{"compound": "SrRh2(SeO3)4", "space_group": "P2/m", "method": "DFT-r2SCAN", "electrons per atom (filled shells, Rh 4d)": 7.2, "band centre from the valence band top (filled shells, Rh 4d) [eV]": -2.28, "electrons per atom (filled shells, Se 4p)": 2.1, "band centre from the valence band top (filled shells, Se 4p) [eV]": -5.99, "electrons per atom (filled shells, O 2p)": 4.7, "band centre from the valence band top (filled shells, O 2p) [eV]": -4.11}
{"compound": "Cu2MnCr3O8", "space_group": "R-3m, No. 166", "method": "r2SCAN+U", "electrons per atom (filled shells, Cu 3d)": 9.5, "band centre from the Fermi level (filled shells, Cu 3d) [eV]": -2.51, "electrons per atom (filled shells, Mn 3d)": 4.8, "band centre from the Fermi level (filled shells, Mn 3d) [eV]": -5.26, "electrons per atom (filled shells, Cr 3d)": 4.1, "band centre from the Fermi level (filled shells, Cr 3d) [eV]": -3.02}
{"compound": "C6H18HgMnN4Sb2Se5", "space_group": "P-1, No. 2", "method": "r2SCAN+rVV10", "electrons per atom (filled shells, N 2p)": 3.9, "band centre from the valence band top (filled shells, N 2p) [eV]": -6.35, "electrons per atom (filled shells, H 1s)": 0.6, "band centre from the valence band top (filled shells, H 1s) [eV]": -6.70, "electrons per atom (filled shells, Hg 5d)": 10, "band centre from the valence band top (filled shells, Hg 5d) [eV]": -6.58}
{"compound": "WRh5", "space_group": "Amm2, No. 38", "method": "DFT-r2SCAN", "electrons per atom (filled shells, W 5d)": 4.8, "band centre from the Fermi level (filled shells, W 5d) [eV]": -3.41, "electrons per atom (filled shells, Rh 4d)": 8.2, "band centre from the Fermi level (filled shells, Rh 4d) [eV]": -3.20}
{"compound": "HfFe8Al3", "space_group": "P3m1, No. 156", "method": "DFT-r2SCAN", "electrons per atom (filled shells, Hf 5d)": 3.3, "band centre from the Fermi level (filled shells, Hf 5d) [eV]": -2.55, "electrons per atom (filled shells, Fe 3d)": 6.8, "band centre from the Fermi level (filled shells, Fe 3d) [eV]": -2.55, "electrons per atom (filled shells, Al 3p)": 2.5, "band centre from the Fermi level (filled shells, Al 3p) [eV]": -3.78}
{"compound": "K7SrGd2B15O30", "space_group": "R32, No. 155", "method": "DFT-r2SCAN", "electrons per atom (filled shells, B 2p)": 1.1, "band centre from the valence band top (filled shells, B 2p) [eV]": -4.67, "electrons per atom (filled shells, O 2p)": 5.0, "band centre from the valence band top (filled shells, O 2p) [eV]": -2.62}
{"compound": "MnAl2", "space_group": "Pnma, No. 62", "method": "DFT-r2SCAN", "electrons per atom (filled shells, Mn 3d)": 5.9, "band centre from the Fermi level (filled shells, Mn 3d) [eV]": -2.64, "electrons per atom (filled shells, Al 3p)": 2.3, "band centre from the Fermi level (filled shells, Al 3p) [eV]": -4.23}
{"compound": "RbSrTaSe4", "space_group": "P21/m", "method": "r2SCAN+rVV10", "electrons per atom (filled shells, Rb 4p)": 6.0, "band centre from the valence band top (filled shells, Rb 4p) [eV]": -10.21, "electrons per atom (filled shells, Ta 5d)": 3.7, "electrons per atom (filled shells, Se 4p)": 4.8, "band centre from the valence band top (filled shells, Se 4p) [eV]": -1.68}
{"compound": "Gd5Ga3", "space_group": "P4/ncc, No. 130", "method": "DFT-r2SCAN", "electrons per atom (filled shells, Gd 5d)": 2.0, "band centre from the Fermi level (filled shells, Gd 5d) [eV]": -1.47, "electrons per atom (filled shells, Gd 4f)": 7.0, "band centre from the Fermi level (filled shells, Gd 4f) [eV]": -5.45, "electrons per atom (filled shells, Ga 4s)": 1.1, "band centre from the Fermi level (filled shells, Ga 4s) [eV]": -6.06}
{"compound": "BaCaMgAs2", "space_group": "Cmc21", "method": "r2SCAN+rVV10", "electrons per atom (filled shells, Ba 5p)": 6.0, "band centre from the valence band top (filled shells, Ba 5p) [eV]": -13.37, "electrons per atom (filled shells, As 4s)": 1.8, "band centre from the valence band top (filled shells, As 4s) [eV]": -9.73, "electrons per atom (filled shells, As 4p)": 5.0, "band centre from the valence band top (filled shells, As 4p) [eV]": -1.64}
{"compound": "Mg4Au5Ge", "space_group": "P4/mmm, No. 123", "method": "DFT-r2SCAN", "electrons per atom (filled shells, Au 5d)": 9.8, "band centre from the Fermi level (filled shells, Au 5d) [eV]": -5.07, "electrons per atom (filled shells, Ge 4s)": 1.8, "band centre from the Fermi level (filled shells, Ge 4s) [eV]": -7.94, "electrons per atom (filled shells, Ge 4p)": 2.9, "band centre from the Fermi level (filled shells, Ge 4p) [eV]": -3.99}
{"compound": "Pd2Pt3Ga8", "space_group": "Cmmm, No. 65", "method": "DFT-r2SCAN", "electrons per atom (filled shells, Ga 4p)": 2.0, "band centre from the Fermi level (filled shells, Ga 4p) [eV]": -4.24}